First-principles data

We ran DFT-PBEsol on Au7Fe (I4/mmm) (-2% uniaxial strain along [110]) and found that its density of states within about 0.4 eV of the Fermi energy is 0.724 states/eV per atom, its max. atomic spin moment ms is 3.112 μB, its E_strain is 0.779 meV/atom and its uniaxial stress σ (positive in tension) is -0.827 GPa.

When La7Pt3 (P6_3mc) is calculated with optB86b-vdW, the density of states within about 0.4 eV of the Fermi energy is 1.191 states/eV per atom.